formula  symmetry  system  theory  remark  result
monoclinic Ag-Zn-Bi compound AgZnBi  C2/m  (010) biaxial strain, ε = -1.2%  HSE06 hybrid DFT  -  density of states N(E) averaged over approximately E_F ± 0.2 eV 0.220 states/eV per atom; strain-induced change in total energy 1.437 meV/atom; mean in-plane normal stress in the tension-positive convention -0.864 GPa
monoclinic La-Co-Bi compound La₄CoBi₂  P2₁/m  -  BEEF-vdW  -  density of states N(E) averaged over approximately E_F ± 0.4 eV 0.955 states/eV per atom; structural energy difference relative to the I4/mmm form 49.52 meV/atom
tetragonal Nb-Al compound Nb₃Al  P4/mmm  shear strain of +1.5% between the [110] and [001] directions  r2SCAN meta-GGA  doubtful  average v_F 3.490 10⁵ m/s
triclinic C₄H₁₀N₄Se₂  P1̄  at p = 4 GPa  HSE06+D3  -  effective mass of electrons 2.05 mₑ